Simulation summary

- zinc-blende GaAs in #216, C-on-As substitution neighboring a Cu-on-Ga substitution: DFT-HSE06 (remark: C_As–Cu_Ga(0) may not be converged) total spin moment for q = 0 3 μ_B
- monoclinic Ga2O3, In-on-Ga substitution neighboring interstitial O: DFT-HSE06 total spin moment for q = +1 1 μ_B, total spin moment for q = 0 0 μ_B, total spin moment for q = -2 0 μ_B
- monoclinic HfO2, Mg-on-Hf substitution neighboring a Ta-on-Hf substitution: DFT-HSE06 total spin moment for q = -1 0 μ_B, total spin moment for q = -2 1 μ_B, total spin moment for q = -3 2 μ_B
- diamond-cubic Ge, Bi–vacancy pair (E center): DFT-HSE06 (remark: another spin is within 0.1 eV) total spin moment for q = -1 2 μ_B